Simulation summary

Sc6RhGa5 [Cmmm]; DFT (r2SCAN); volume: 18.3 Å³ per atom